DFT results

compound	case	theory	remark	result
W(110) with adsorbed CH3CC	-	RPBE//rev-vdW-DF2	the same calculation in rev-vdW-DF2 missed its lab check	formation energy with CH4(g) and H2(g) as reference states 2.05 eV
an O vacancy in amorphous In-Ga-Zn oxide (In:Ga:Zn = 3:2:1)	mean over sites, Fermi level at the conduction band minimum, against ½O2	HSE06 (relaxed in HSE06)	a learned potential made the glass; not checked against measurements; some of its traps are shallow in r2SCAN, and may ionise in a larger cell	formation energy in charge state 0 3.54 eV